## Hf3NbN4(100) slab (#12), 15.5 Å film
PET-OMAD-S (machine-learned potential) results
surface energy σ: 2.44 J/m^2

## diamond (carbon), substitutional As, 1 in 54
LDA results
remark: doubtful: it includes the strain energy of another functional's geometry
energy of substitution: 10.25 eV

## ZrSnS2Se2 (P2/m), sheet, 2 layers
rev-vdW-DF2 results
mean density of states in a window of roughly ±0.2 eV centred on EF: 0.194 states/eV per atom

## ordered InP0.4As0.6 (#160)
PBE results
formation energy: -0.23 eV/atom